DFT results

Crystal, Symmetry, System, Functional, Result
tetragonal TiRhCoAl(1 1 0) surface, "P4mm, No. 99", 6.4 Å film, r2SCAN, density of electronic states g(E) within roughly 0.2 eV on either side of the Fermi level 0.466 states/eV per atom
orthorhombic TiPdSi₂(0 1 0) surface, "Pmc2₁, No. 26", 9.5 Å film, revPBE, density of electronic states g(E) within roughly 0.2 eV on either side of the Fermi level 0.542 states/eV per atom
FeSi-type manganese monosilicide(0 0 1) surface, -, 9.0 Å film, PW91, density of electronic states g(E) within roughly 0.2 eV on either side of the Fermi level 0.545 states/eV per atom; DOS spin polarization near EF -39.16 %; max. atomic spin moment ms 2.734 μ_B
PtCuSn2, -, "(10-10) film, about 11 Å thick, with Pb for the outermost Sn", LDA, density of electronic states g(E) within roughly 0.2 eV on either side of the Fermi level 0.466 states/eV per atom